Calculated properties

amorphous Ga-Zn oxide (Ga:Zn = 1:1), Ga atom (with a share of the trapped electrons; neighbours O at 1.84 and 1.84 Å; H at 1.79 Å; nearest metal Ga at 2.31 Å; 1.44 Å from the defect) at an O vacancy holding one H (charge -1; as H on metal; the missing O was bonded to 2 Ga and 1 Zn; nearest metals Ga at 1.4 Å, Ga at 2.0 Å, Zn at 2.0 Å, Ga at 3.3 Å and Ga at 3.5 Å) by LAK ΔSCF on r²SCAN geometries (remark: not checked against measurements; a learned potential made the glass; metals trap two of the electrons; includes a lasting rearrangement of the glass; without the cell's charged background, about 0.2 eV higher per unit of positive charge) => Ga 2p core-level binding energy shift relative to the Ga average in the defect-free film -0.57 eV
wurtzite GaN in P63mc, In on Ga's site next to interstitial H, charge +1, atom: Ga with 4 N at 1.91 to 2.04 Å, 2.1 Å from the defect by HSE06 ΔSCF on r²SCAN geometries (remark: such values missed their lab check, which had only other elements) => Ga 2p XPS chemical shift relative to the defect-free host 0.77 eV